Simulation summary

Within DFT (r2SCAN), Ba4SrAu2S7O (space group #8) is found to have a mean distance from O to its nearest neighbour of 2.054 Å and a mean distance from S to its nearest neighbour of 2.398 Å. Within DFT (r2SCAN), MgV2S5O (space group #8) is found to have a mean distance from O to its nearest neighbour of 1.907 Å and a mean distance from S to its nearest neighbour of 2.153 Å. Within DFT (r2SCAN), SnTaNbO6 (space group #8) is found to have a mean distance from O to its nearest neighbour of 1.889 Å. Within DFT (r2SCAN), Sc4S7O (space group #8) is found to have a mean distance from O to its nearest neighbour of 1.679 Å and a mean distance from S to its nearest neighbour of 2.288 Å. Within HSE06+D3, LiH3SO (space group #12) is found to have a mean distance from O to its nearest neighbour of 0.963 Å and a mean distance from S to its nearest neighbour of 1.392 Å. Within hybrid DFT (HSE06), Li4SO3H4 (space group #6) is found to have a mean distance from O to its nearest neighbour of 0.964 Å and a mean distance from S to its nearest neighbour of 1.344 Å.